MgV2O6 (magnesium metavanadate) (C2/m); DFT (PBEsol); avg. distance from V to its 5 NNs 1.816 Å
TiVO4 (Cm); DFT (PBE); avg. distance from V to its 5 NNs 1.907 Å; avg. distance from Ti to its 5 NNs 1.934 Å